Simulation summary

According to r²SCAN, interstitial N segregated to the Al3Sc(111)/WC-structured TaN(0001) interface with Ta termination of the TaN (area per solute 0.87 nm², supercell with 1:4 surface cells, rotation angle 0°, in-plane strains in TaN of -1.6% and -1.6%) (remark: not checked against measurements; an idealized interface, with no sites tried inside the TaN; the host has moments that may be an artifact; the conductor would break within itself first) has a free-surface segregation energy from an interstitial site in bulk Al3Sc (negative if bound), solute on the TaN fracture surface of -2.17 eV.